Fe2Se3 [R-3] by PBEsol+SOC => calculated band-gap energy 0.0 eV
Ta₂Mn₃Al [P4/mmm] by HSE06 => calculated band-gap energy 0.0 eV
Ru₃Al₂Si [Cmmm] by PBEsol => mean atomic volume 13 Å³ per atom
LiZrIrSi [F-43m] by r2SCAN => hole effective mass (harmonic mean over directions) 0.657 m_e, G_Hill 79.24 GPa, E_VRH 205.4 GPa, elastic stiffness constant C11 242.5 GPa, elastic stiffness constant C12 130.8 GPa
InCrBF₆ [P1], 120° spin spiral by PBEsol => maximum site-projected spin moment 3.572 μ_B, energy relative to the ferromagnetically initialized state 0.174 meV per Cr atom
NbPd₂ [Immm], +1.2% biaxial strain parallel to (001) by r2SCAN => calculated band-gap energy 0.0 eV
ScFeCo [Imma] by PBEsol => E_form -0.3 eV per atom
HfNi₈ [I4/mmm] by MACE-MPA-0 (machine-learned potential) => mean atomic volume 12 Å³ per atom
Mo₂C [Pbcn], +1.5% (100) biaxial strain, out-of-plane dimension fixed by OFR2 => near-Fermi-level density of states (DOS, window half-width ≈ 0.4 eV) 0.585 states/eV per atom
In₂SSe₂ [P-3m1] by rev-vdW-DF2 => mean atomic volume 25 Å³ per atom
Nb₆FeSb₂ [P-62m] by OFR2 => calculated band-gap energy 0.0 eV
YAlC [Cmcm] by HISS => near-Fermi-level density of states (DOS, window half-width ≈ 0.2 eV) 0.085 states/eV per atom
Ba3SrNi2P2O12 [P-4m2] by v2-sregTM => near-Fermi-level density of states (DOS, window half-width ≈ 0.4 eV) 0.489 states/eV per atom, spin polarisation in the vicinity of the Fermi level -51.24 %, maximum site-projected spin moment 1.713 μ_B
MgHg₃Se₃Te [Amm2] by r2SCAN-L => E_form -0.4 eV per atom
Y₃ZrRh₄ [P4/mmm] by r2SCAN => calculated band-gap energy 0.0 eV
NbPbAs [P4/nmm] by r2SCAN => mean atomic volume 21 Å³ per atom
Ge₂ZnO₂Cl₂ [C2/m] by HLE17 (remark: doubtful) => hole effective mass (harmonic mean over directions) 2.666 m_e
MnCN2 [P63/mmc] by r2SCAN (remark: not the ground state) => incompressibility 106 GPa
HfTi3O8 [Cm], -2% biaxial strain in the (001) plane by PBEsol => CBM effective mass 0.68 m_e
SrPtMnGe₂ [I-4m2] by SCAN => near-Fermi-level density of states (DOS, window half-width ≈ 0.2 eV) 0.387 states/eV per atom, spin polarisation in the vicinity of the Fermi level 33.03 %, maximum site-projected spin moment 3.606 μ_B
BaSiF [R-3m] by r2SCAN => mean atomic volume 23 Å³ per atom
C₂H₈ClNOGe [P-1] by B3PW91 => calculated band-gap energy 5.8 eV
Hf₂PtSi₂ [C2/m] by PBEsol => lowest zone-center optical phonon frequency (negative if imaginary) 78.72 cm⁻¹
In2AlPAs2 [P3m1], at 6 GPa by HSE06 => calculated band-gap energy 1.6 eV